We ran r²SCAN molecular dynamics on one impact of a neutral 25 eV Ne atom on reorganized amorphous Si₃N₄ network with fluorine and NH present (incident along the surface normal, aim point 0.1 Å from the topmost Si, trajectory 0.69 Å from F (0.6 Å above the top) and 0.10 Å from Si (0.8 Å below the top), T = 0 K, depth measured down from the topmost host atom (negative above)) (remark: one trajectory, not a mean; a learned potential made the glass) and found that its kinetic energy of the slab (at 31.6 fs) is 9.26 eV, its kinetic energy of the slab (at 40.6 fs) is 10.80 eV, its kinetic energy of the slab (at 49.6 fs) is 9.30 eV, its kinetic energy of the slab (at 64.6 fs) is 9.43 eV, its kinetic energy of the slab (at 87.1 fs) is 6.54 eV and its kinetic energy of the slab (at 127.6 fs) is 10.13 eV. We ran r²SCAN on In at the coincidence interface of Mo(110) with N-terminated TiN(111) (substituting on the most open Mo site, one solute atom per 0.98 nm², matched at 14:13 surface cells, rotated by 0.8°, TiN strained by 0.2% and -2.7%) (remark: not checked against measurements; an idealized interface, with no sites tried inside the TiN) and found that its segregation energy from a substitutional site in bulk Mo (negative if bound) is -0.35 eV. We ran ωB97M-V/SMD//B3LYP-D4 on the first transition state of the Si-N bond-breaking wet-etch reaction of Si(NH₂)(OH)₂-NHSiH₃ (SiN_x cluster model) with aqueous H₂F₃⁻ (3 further explicit waters, etchant at 1 mol/L, associative path; at this point: Si-F forms) and found that its Si-N Wiberg bond order (bond to the leaving group) is 0.82, its intrinsic atomic orbital charge on the central Si is 1.86 e, its intrinsic atomic orbital charge on the leaving N is -1.18 e and its Si-F Wiberg bond order (forming bond) is 0.15. When manganese diffusion by exchange with a vacancy in ruthenium monosilicide (RuSi) (#221) (replacing ruthenium, with a ruthenium-site vacancy as its partner) is calculated with r²SCAN (remark: not checked against measurements), the solute-vacancy binding energy (positive if they attract) is -0.10 eV. We ran LAK on r²SCAN geometries on a Ga atom (bonded to 4 O; 3.51 Å from the defect) at an O vacancy (charge 0; the missing O was bonded to 2 Ga and 1 Zn; nearest metals Zn at 1.3 Å, Ga at 1.6 Å, Ga at 2.8 Å, Ga at 3.2 Å and Ga at 3.5 Å) in amorphous Ga-Zn-O with Ga:Zn = 2:1 (remark: such values missed their lab check; a learned potential made the glass; includes a lasting rearrangement of the glass) and found that its quadrupole coupling C_Q of ⁷¹Ga is 28.6 MHz. We ran r²SCAN on H interstitial in an amorphous In-Sc mixed oxide (In:Sc = 5:1 by moles of metal) (-1 charge state, H–In and H–Sc bond lengths 1.76 and 2.13 Å, shortest H···O distance 2.47 Å) (remark: a learned potential made the glass; this method's wavenumbers just missed their lab check) and found that its highest harmonic wavenumber of H is 1669 cm-1 and its Bader charge of H is -0.42 e. We ran r²SCAN on Ta-doped Σ9 (114)[1-10] symmetric tilt grain boundary of fcc Ir (Ir substitutional site, 1.8 Å off the boundary plane, 1 solute/1.25 nm²) (remark: this method missed its lab check) and found that its segregation energy from a substitutional site in bulk Ir (negative if bound) is -0.21 eV. When an O atom (neighbours Zn at 1.91 Å (which has 3 O), In at 2.10 Å (5 O), In at 2.10 Å (4 O); 2.87 Å from the defect) at an O vacancy (charge 0; the missing O was bonded to 2 In, 1 Ga and 1 Zn; nearest metals Zn at 1.8 Å, Ga at 1.9 Å, In at 2.6 Å, In at 2.6 Å and Ga at 3.3 Å) in amorphous InGaZnO4 of low density (4.75 g/cm³) (1 eV broadening, energy scale calibrated to ZnO's measured peak) is calculated with r²SCAN with a full core hole (remark: not checked against measurements; a learned potential made the glass), the peak cross-section of the O K-edge absorption (1st of 4 peaks) is 1.50 Mb, the peak cross-section of the O K-edge absorption (2nd of 4 peaks) is 0.55 Mb, the peak cross-section of the O K-edge absorption (3rd of 4 peaks) is 0.47 Mb and the peak cross-section of the O K-edge absorption (4th of 4 peaks) is 0.57 Mb. We ran r²SCAN on HSE06 geometries on silicon on the aluminum site next to carbon on the aluminum site (Si_Al–C_Al) in α-aluminum(III) oxide (charge -1, spin 1/2, about C1 symmetry, nucleus: O with 1 Si at 1.63 Å and 2 Al at 1.84 to 1.85 Å, 2.48 Å from the atom with the most spin) (remark: in a test radical the isotropic part was over 25% off the all-electron value) and found that its isotropic ¹⁷O hyperfine coupling a is -8.65 MHz and its axial ¹⁷O hyperfine coupling b (A∥ = a + 2b) is -3.91 MHz. When aqueous Si-O scission with F⁻ as the etching species (SiF₃-OSiH₃ cluster for SiO₂) (cluster-continuum, 1 added explicit waters, etchant at 1 M, addition–elimination via an adduct) is calculated with r²SCAN-D4/SMD//B3LYP-D4 (remark: this method missed its lab check; with so few waters the separated reactants lie too high, so the etchant seems too reactive), the Gibbs energy of the reactant complex relative to the separated reactants (25 °C) is 22.5 kJ/mol, the Gibbs energy of the first intermediate relative to the separated reactants (adduct, 25 °C) is -52.8 kJ/mol, the Gibbs energy of the second transition state relative to the separated reactants (Si-F forms and H transfer, 25 °C) is 7.6 kJ/mol, the Gibbs energy of the second intermediate relative to the separated reactants (adduct, 25 °C) is -62.2 kJ/mol, the Gibbs energy of the third transition state relative to the separated reactants (H transfer, 25 °C) is -9.4 kJ/mol and the Gibbs energy of the third intermediate relative to the separated reactants (adduct, 25 °C) is -37.3 kJ/mol. When the protolytic elimination of CH₄ from Si(CH₃)₄ + CH₃OH to form Si(CH₃)₃(OCH₃) in the gas phase is calculated with PW6B95-D3(BJ)//ωB97X-D3(BJ), the reaction enthalpy at 298 K is -110.1 kJ/mol. When interstitial C next to a vacancy of Al in Cu3Al (Pmmn) (with the a axis shorter than b) is calculated with LAK + defect scattering theory (remark: not checked against measurements; only metastable, as the same atoms are lower as a pair; another form has nearly the same energy), the residual resistivity in the dilute limit (averaged over directions) is 12.6 μΩ cm per at.%.